Calculated properties

[LAK + Boltzmann transport with a constant relaxation time] Sr3Al2Ge2 (Immm, orthorhombic), r2SCAN-optimized geometry with lattice parameters a < b < c (remark: the same calculation in r2SCAN missed its lab check on Hall coefficients for a constant mean free path; so anisotropic that a polycrystal's value can lie far from the mean): normal Hall coefficient at 295 K (low field along a, negative for n-type conduction) = 10.1 ×10⁻¹⁰ m³/C, normal Hall coefficient at 295 K (low field along b, negative for n-type conduction) = 2.31 ×10⁻¹⁰ m³/C, initial slope dρ_H/dB of the ordinary Hall resistivity at 295 K for B ∥ c (negative if electron-like) = 5.97 ×10⁻¹⁰ m³/C, orientation-averaged normal Hall coefficient at 295 K (low field, negative for n-type conduction) = 6.13 ×10⁻¹⁰ m³/C
[LAK + Boltzmann transport with a constant relaxation time] BaPdAs2 (Cmcm, orthorhombic), structure optimized with r2SCAN, axes chosen so that b > a > c (remark: the same calculation in r2SCAN missed its lab check on Hall coefficients for a constant mean free path; may not be converged; so anisotropic that a polycrystal's value can lie far from the mean): normal Hall coefficient at 295 K (low field along a, negative for n-type conduction) = -5.37 ×10⁻¹⁰ m³/C, normal Hall coefficient at 295 K (low field along b, negative for n-type conduction) = 1.25 ×10⁻¹⁰ m³/C, initial slope dρ_H/dB of the ordinary Hall resistivity at 295 K for B ∥ c (negative if electron-like) = 7.12 ×10⁻¹⁰ m³/C, orientation-averaged normal Hall coefficient at 295 K (low field, negative for n-type conduction) = 1.00 ×10⁻¹⁰ m³/C
[PBEsol + Boltzmann transport with a constant relaxation time] YPtAs (P6_3/mmc, hexagonal), r²SCAN geometry (remark: the same calculation in r2SCAN missed its lab check on Hall coefficients for a constant mean free path; so anisotropic that a polycrystal's value can lie far from the mean): normal Hall coefficient at 295 K (low field along a, negative for n-type conduction) = -3.40 ×10⁻¹⁰ m³/C, initial slope dρ_H/dB of the ordinary Hall resistivity at 295 K for B ∥ c (negative if electron-like) = 23.0 ×10⁻¹⁰ m³/C, orientation-averaged normal Hall coefficient at 295 K (low field, negative for n-type conduction) = 5.39 ×10⁻¹⁰ m³/C
[r2SCAN + Boltzmann transport with a constant relaxation time] Li2CdPb (Fm-3m, cubic), r²SCAN geometry (remark: this method missed its lab check on Hall coefficients for a constant mean free path; the mean Hall coefficient's sign depends on the scattering that is assumed): ordinary Hall coefficient R0 in the weak-field limit at 295 K (negative for electron-like carriers) = -0.318 ×10⁻¹⁰ m³/C
[r2SCAN + Boltzmann transport with a constant mean free path] LuPd2Ge (Pnma, orthorhombic), r2SCAN-optimized geometry, lattice parameters a > b > c (remark: this method missed its lab check; the bands' parts of the mean Hall coefficient nearly cancel, so unequal scattering could change even its sign): normal Hall coefficient at 295 K (low field along a, negative for n-type conduction) = -2.08 ×10⁻¹⁰ m³/C, normal Hall coefficient at 295 K (low field along b, negative for n-type conduction) = -2.42 ×10⁻¹⁰ m³/C, initial slope dρ_H/dB of the ordinary Hall resistivity at 295 K for B ∥ c (negative if electron-like) = -10.8 ×10⁻¹⁰ m³/C, orientation-averaged normal Hall coefficient at 295 K (low field, negative for n-type conduction) = -5.11 ×10⁻¹⁰ m³/C
[LAK + Boltzmann transport with a constant mean free path] Ni5Ga3Sn2 (Cmcm, orthorhombic), after r2SCAN structural relaxation, unit cell with a < c < b (remark: the same calculation in r2SCAN missed its lab check; so anisotropic that a polycrystal's value can lie far from the mean): normal Hall coefficient at 295 K (low field along a, negative for n-type conduction) = 4.17 ×10⁻¹⁰ m³/C, normal Hall coefficient at 295 K (low field along b, negative for n-type conduction) = -0.118 ×10⁻¹⁰ m³/C, initial slope dρ_H/dB of the ordinary Hall resistivity at 295 K for B ∥ c (negative if electron-like) = 0.350 ×10⁻¹⁰ m³/C, orientation-averaged normal Hall coefficient at 295 K (low field, negative for n-type conduction) = 1.47 ×10⁻¹⁰ m³/C
[r2SCAN + Boltzmann transport with a constant relaxation time] SrAu2Al2 (P4/nmm), r2SCAN structure (remark: this method missed its lab check on Hall coefficients for a constant mean free path; the mean Hall coefficient's sign depends on the scattering that is assumed; so anisotropic that a polycrystal's value can lie far from the mean): normal Hall coefficient at 295 K (low field along a, negative for n-type conduction) = -2.06 ×10⁻¹⁰ m³/C, initial slope dρ_H/dB of the ordinary Hall resistivity at 295 K for B ∥ c (negative if electron-like) = -0.179 ×10⁻¹⁰ m³/C, orientation-averaged normal Hall coefficient at 295 K (low field, negative for n-type conduction) = -1.43 ×10⁻¹⁰ m³/C
[PBEsol + Boltzmann transport with electron-phonon scattering] Re3N (P-6m2, hexagonal) (remark: the same calculation in r2SCAN missed its lab check on Hall coefficients for a constant mean free path): normal Hall coefficient at 295 K (low field along a, negative for n-type conduction) = 0.273 ×10⁻¹⁰ m³/C, initial slope dρ_H/dB of the ordinary Hall resistivity at 295 K for B ∥ c (negative if electron-like) = -1.44 ×10⁻¹⁰ m³/C, orientation-averaged normal Hall coefficient at 295 K (low field, negative for n-type conduction) = -0.298 ×10⁻¹⁰ m³/C, μ_Hall (295 K, e-ph scattering only, from direction-averaged quantities) = 2.3 cm² V⁻¹ s⁻¹
[LAK + Boltzmann transport with a constant mean free path] Pt5SnP (P4/mmm, tetragonal), r²SCAN geometry (remark: the same calculation in r2SCAN missed its lab check; the lattice has imaginary phonons at 295 K in one or more functionals; a component's sign depends on the scattering that is assumed): normal Hall coefficient at 295 K (low field along a, negative for n-type conduction) = -2.42 ×10⁻¹⁰ m³/C, initial slope dρ_H/dB of the ordinary Hall resistivity at 295 K for B ∥ c (negative if electron-like) = -3.64 ×10⁻¹⁰ m³/C, orientation-averaged normal Hall coefficient at 295 K (low field, negative for n-type conduction) = -2.83 ×10⁻¹⁰ m³/C
[PBEsol + Boltzmann transport with a constant relaxation time] L21 Ni2VAl, r²SCAN geometry (remark: the same calculation in r2SCAN missed its lab check on Hall coefficients for a constant mean free path; the lattice has imaginary phonons at 295 K in one or more functionals): ordinary Hall coefficient R0 in the weak-field limit at 295 K (negative for electron-like carriers) = 0.088 ×10⁻¹⁰ m³/C
[r2SCAN + Boltzmann transport with a constant mean free path] CaPtAl (Pnma), r2SCAN structure, axes b < a < c (remark: this method missed its lab check; the mean Hall coefficient's sign depends on the scattering that is assumed; the bands' parts of the mean Hall coefficient nearly cancel, so unequal scattering could change even its sign; so anisotropic that a polycrystal's value can lie far from the mean): normal Hall coefficient at 295 K (low field along a, negative for n-type conduction) = 0.628 ×10⁻¹⁰ m³/C, normal Hall coefficient at 295 K (low field along b, negative for n-type conduction) = -4.12 ×10⁻¹⁰ m³/C, initial slope dρ_H/dB of the ordinary Hall resistivity at 295 K for B ∥ c (negative if electron-like) = 1.95 ×10⁻¹⁰ m³/C, orientation-averaged normal Hall coefficient at 295 K (low field, negative for n-type conduction) = -0.513 ×10⁻¹⁰ m³/C
[PBEsol + Boltzmann transport with a constant relaxation time] LuZn2 (Imma, orthorhombic), r2SCAN-optimized geometry with lattice parameters a < b < c (remark: the same calculation in r2SCAN missed its lab check on Hall coefficients for a constant mean free path): normal Hall coefficient at 295 K (low field along a, negative for n-type conduction) = -1.57 ×10⁻¹⁰ m³/C, normal Hall coefficient at 295 K (low field along b, negative for n-type conduction) = 5.27 ×10⁻¹⁰ m³/C, initial slope dρ_H/dB of the ordinary Hall resistivity at 295 K for B ∥ c (negative if electron-like) = 1.12 ×10⁻¹⁰ m³/C, orientation-averaged normal Hall coefficient at 295 K (low field, negative for n-type conduction) = 1.60 ×10⁻¹⁰ m³/C